DFT results

| Crystal | System | Method | Remark | Result |
|---|---|---|---|---|
| N-decorated O vacancy near the interface of amorphous SiO2 on amorphous InGaZnO4 | distance from interface 1 into the amorphous InGaZnO4: 6.4 Å | DFT-HSE06 | one site in one model; a nearby site is lower; a lower state of another sort isn't counted; a lower structure may be missing; includes a wider rearrangement of the stack; an unsure charge correction; not checked against measurements | ΔE of the passivation reaction with N2 molecules as reference, EF = midgap of a-InGaZnO4 (ΔE < 0 exothermic) -0.36 eV; DFT reaction energy of NH3 passivation with 3/2 H2 by-product, EF at mid-gap in amorphous InGaZnO4 (negative values exothermic) 0.76 eV |
| N-decorated O vacancy near the interface of amorphous Al2O3 on amorphous InGaZn4O7 | distance from interface 1 into the amorphous InGaZn4O7: 1.0 Å | HISS | one site in one model; a lower structure may be missing; includes a wider rearrangement of the stack; not checked against measurements | ΔE of the passivation reaction with N2 molecules as reference, EF = midgap of a-InGaZn4O7 (ΔE < 0 exothermic) 2.45 eV; DFT reaction energy of NH3 passivation with 3/2 H2 by-product, EF at mid-gap in amorphous InGaZn4O7 (negative values exothermic) 3.68 eV |
| N-decorated O vacancy near the interface of amorphous Al2O3 on amorphous InGaZnO4 | distance from interface 2 into the amorphous InGaZnO4: 0.7 Å | DFT-HSE06 | one site in one model; a lower structure may be missing; not checked against measurements | ΔE of the passivation reaction with N2 molecules as reference, EF = midgap of a-InGaZnO4 (ΔE < 0 exothermic) 2.62 eV; DFT reaction energy of NH3 passivation with 3/2 H2 by-product, EF at mid-gap in amorphous InGaZnO4 (negative values exothermic) 3.74 eV |
| an O vacancy with added N near the interface of amorphous HfO2 on amorphous InGa3Zn2O8 | 0.7 Å into the amorphous InGa3Zn2O8 from interface 1 | HISS | one site in one model; a nearby site is lower; a lower state of another sort isn't counted; a lower structure may be missing; includes a wider rearrangement of the stack; not checked against measurements | ΔE of the passivation reaction with N2 molecules as reference, EF = midgap of a-InGa3Zn2O8 (ΔE < 0 exothermic) -0.05 eV; DFT reaction energy of NH3 passivation with 3/2 H2 by-product, EF at mid-gap in amorphous InGa3Zn2O8 (negative values exothermic) 1.18 eV |